With r²SCAN+U, we obtain for Mn3O4(OH)2 in C2/m, No. 12 a mean atomic volume of 9 Å^3/atom. With r²SCAN, we obtain for Pr4O3Br4 in Pmm2, No. 25 a mean atomic volume of 23 Å^3/atom. With r²SCAN+U, we obtain for RbCeSi2O6 in C2/c, No. 15 a mean atomic volume of 14 Å^3/atom. With r²SCAN, we obtain for CoNi4Ga5 in P4/mmm a mean atomic volume of 12 Å^3/atom.